{"compound": "BiCdO2F", "space_group": "Pnma", "method": "r2SCAN+rVV10", "bulk modulus B [GPa]": 46}
{"compound": "yttrium zirconium niobium nitride YZr6NbN8", "space_group": "Fm-3m", "method": "PBEsol", "bulk modulus B [GPa]": 265}
{"compound": "magnesium niobium nitride MgNb2N3", "space_group": "P-31m", "method": "r²SCAN", "bulk modulus B [GPa]": 265}
{"compound": "Li2Mn(CO3)F2", "space_group": "Pbam", "method": "r²SCAN", "bulk modulus B [GPa]": 71}
{"compound": "Li2GeAs2", "space_group": "Fdd2", "method": "r2SCAN+rVV10", "bulk modulus B [GPa]": 43}
{"compound": "K2Se3 (dipotassium triselenide)", "space_group": "Immm", "method": "r2SCAN+rVV10", "bulk modulus B [GPa]": 30}
{"compound": "thorium nitride Th2N", "space_group": "R-3m", "method": "PBEsol", "bulk modulus B [GPa]": 69}
{"compound": "lanthanum actinium technetium oxide LaAcTc2O10", "space_group": "P-4m2", "method": "r²SCAN", "bulk modulus B [GPa]": 18}